DFT results

When the (11-20) surface of Y4PtZn2Al in R-3m (5.0 Å film) is calculated with r2SCAN+SOC, the calculated E_g is 0.00 eV. We ran HISS on Y2Sc4Sn3O2 in I4/mmm and found that its calculated E_g is 0.00 eV. We ran DFT (r2SCAN) on the (010) facet of Mg-Ti-Au compound MgTiAu4 in Cmmm (17.2 Å thick) and found that its calculated E_g is 0.00 eV. When a (10-10) thin film of Fe-Co-Pt compound FeCo4Pt (approximately 10 Å thick, with Pd on the outermost Co sites) is calculated with hybrid DFT (HSE06), the calculated E_g is 0.00 eV.